DFT results

According to r²SCAN + SOC, C11H13BrO2Se [No. 9] has a valence spin splitting of 0.00 meV and a conduction spin splitting of 0.00 meV.
At the r²SCAN + SOC level, SrS2 [C2/c] shows a valence spin splitting of 0.00 meV, a valence spin splitting coefficient α of 0.00 eV Å, a conduction spin splitting of 0.00 meV and a conduction spin splitting coefficient α of 0.00 eV Å.
At the r²SCAN + SOC level, NaAuO2 [No. 63] shows a valence spin splitting of 0.00 meV, a valence spin splitting coefficient α of 0.00 eV Å, a conduction spin splitting of 0.00 meV and a conduction spin splitting coefficient α of 0.00 eV Å.
According to r²SCAN + SOC, Pb2Bi2Se2S3 [No. 164] has a valence spin splitting of 0.00 meV, a valence spin splitting coefficient α of 0.00 eV Å, a conduction spin splitting of 0.00 meV and a conduction spin splitting coefficient α of 0.00 eV Å.
According to r²SCAN + SOC, wurtzite GaP [No. 186] has a valence spin splitting of 0.00 meV and a conduction spin splitting of 0.00 meV.
At the r²SCAN + SOC level, Sr6(BP4O16)(PO4) [I-4c2] shows a valence spin splitting of 0.00 meV and a conduction spin splitting of 0.00 meV.
At the r²SCAN + SOC level, Rb2NaLaBr6 [P21/c] shows a valence spin splitting of 0.00 meV, a valence spin splitting coefficient α of 0.00 eV Å, a conduction spin splitting of 0.00 meV and a conduction spin splitting coefficient α of 0.00 eV Å.
According to r²SCAN + SOC, C9H9N3O2S2 [No. 2] has a valence spin splitting of 0.00 meV, a valence spin splitting coefficient α of 0.00 eV Å, a conduction spin splitting of 0.00 meV and a conduction spin splitting coefficient α of 0.00 eV Å.
According to r²SCAN + SOC, AcSBr [No. 14] has a valence spin splitting of 0.00 meV, a valence spin splitting coefficient α of 0.00 eV Å, a conduction spin splitting of 0.00 meV and a conduction spin splitting coefficient α of 0.00 eV Å.
At the r²SCAN + SOC level, SnCl2F2 [P-1] shows a valence spin splitting of 0.00 meV, a valence spin splitting coefficient α of 0.00 eV Å, a conduction spin splitting of 0.00 meV and a conduction spin splitting coefficient α of 0.00 eV Å.
At the r²SCAN + SOC level, BaNb2F12 [No. 1] shows a valence spin splitting of 3 meV and a conduction spin splitting of 6 meV.
According to r²SCAN + SOC, C14H13Cl2NO3 [No. 2] has a valence spin splitting of 0.00 meV, a valence spin splitting coefficient α of 0.00 eV Å, a conduction spin splitting of 0.00 meV and a conduction spin splitting coefficient α of 0.00 eV Å.
At the r²SCAN + SOC level, TlHF2 [No. 140] shows a valence spin splitting of 0.00 meV, a valence spin splitting coefficient α of 0.00 eV Å, a conduction spin splitting of 0.00 meV and a conduction spin splitting coefficient α of 0.00 eV Å.
At the r²SCAN + SOC level, CsK3Zn2H8 [No. 164] shows a valence spin splitting of 0.00 meV, a valence spin splitting coefficient α of 0.00 eV Å, a conduction spin splitting of 0.00 meV and a conduction spin splitting coefficient α of 0.00 eV Å.
According to r²SCAN + SOC, AgAs3S5 [No. 12] has a valence spin splitting of 0.00 meV, a valence spin splitting coefficient α of 0.00 eV Å, a conduction spin splitting of 0.00 meV and a conduction spin splitting coefficient α of 0.00 eV Å.
According to r²SCAN + SOC, Tl2TeO3 [No. 14] has a valence spin splitting of 0.00 meV, a valence spin splitting coefficient α of 0.00 eV Å, a conduction spin splitting of 0.00 meV and a conduction spin splitting coefficient α of 0.00 eV Å.
At the r²SCAN + SOC level, SrAgAlF6 [No. 163] shows a valence spin splitting of 0.00 meV, a valence spin splitting coefficient α of 0.00 eV Å, a conduction spin splitting of 0.00 meV and a conduction spin splitting coefficient α of 0.00 eV Å.
According to r²SCAN + SOC, SeBr3Cl [Pmn21] has a valence spin splitting of 14 meV, a valence spin splitting coefficient α of 0.24 eV Å and a conduction spin splitting of 0.00 meV.
At the r²SCAN + SOC level, AcSb5O12 [R-3m] shows a valence spin splitting of 0.00 meV, a valence spin splitting coefficient α of 0.00 eV Å, a conduction spin splitting of 0.00 meV and a conduction spin splitting coefficient α of 0.00 eV Å.
According to r²SCAN + SOC, C22H14O [P-1] has a valence spin splitting of 0.00 meV, a valence spin splitting coefficient α of 0.00 eV Å, a conduction spin splitting of 0.00 meV and a conduction spin splitting coefficient α of 0.00 eV Å.
At the r²SCAN + SOC level, ZrP2O7 [No. 58] shows a valence spin splitting of 0.00 meV, a valence spin splitting coefficient α of 0.00 eV Å, a conduction spin splitting of 0.00 meV and a conduction spin splitting coefficient α of 0.00 eV Å.
At the r²SCAN + SOC level, CsTl4Cl5 [No. 71] shows a valence spin splitting of 0.00 meV, a valence spin splitting coefficient α of 0.00 eV Å, a conduction spin splitting of 0.00 meV and a conduction spin splitting coefficient α of 0.00 eV Å.
At the r²SCAN + SOC level, KLuGeSe3 [No. 11] shows a valence spin splitting of 0.00 meV, a valence spin splitting coefficient α of 0.00 eV Å, a conduction spin splitting of 0.00 meV and a conduction spin splitting coefficient α of 0.00 eV Å.
According to r²SCAN + SOC, NH4(HF)4F [No. 88] has a valence spin splitting of 0.00 meV, a valence spin splitting coefficient α of 0.00 eV Å, a conduction spin splitting of 0.00 meV and a conduction spin splitting coefficient α of 0.00 eV Å.
At the r²SCAN + SOC level, Cs2AuCl [Cmcm] shows a valence spin splitting of 0.00 meV, a valence spin splitting coefficient α of 0.00 eV Å, a conduction spin splitting of 0.00 meV and a conduction spin splitting coefficient α of 0.00 eV Å.
At the r²SCAN + SOC level, Ag4MgF6 [No. 128] shows a valence spin splitting of 0.00 meV, a valence spin splitting coefficient α of 0.00 eV Å, a conduction spin splitting of 0.00 meV and a conduction spin splitting coefficient α of 0.00 eV Å.
According to r²SCAN + SOC, C8H7BrN2 [P21/c] has a valence spin splitting of 0.00 meV, a valence spin splitting coefficient α of 0.00 eV Å, a conduction spin splitting of 0.00 meV and a conduction spin splitting coefficient α of 0.00 eV Å.
According to r²SCAN + SOC, Rb4Mg2PbSn [Amm2] has a valence spin splitting of 7 meV, a valence spin splitting coefficient α of 0.20 eV Å, a conduction spin splitting of 10 meV and a conduction spin splitting coefficient α of 0.52 eV Å.
At the r²SCAN + SOC level, Tl2ZnCl4 [P21/m] shows a valence spin splitting of 0.00 meV, a valence spin splitting coefficient α of 0.00 eV Å, a conduction spin splitting of 0.00 meV and a conduction spin splitting coefficient α of 0.00 eV Å.
According to r²SCAN + SOC, Y7CoCl12 [No. 148] has a valence spin splitting of 0.00 meV, a valence spin splitting coefficient α of 0.00 eV Å, a conduction spin splitting of 0.00 meV and a conduction spin splitting coefficient α of 0.00 eV Å.
At the r²SCAN + SOC level, Li5Hf2F13 [C2/m] shows a valence spin splitting of 0.00 meV, a valence spin splitting coefficient α of 0.00 eV Å, a conduction spin splitting of 0.00 meV and a conduction spin splitting coefficient α of 0.00 eV Å.
According to r²SCAN + SOC, WMo3Se4S4 [No. 187] has a valence spin splitting of 440 meV and a conduction spin splitting of 3 meV.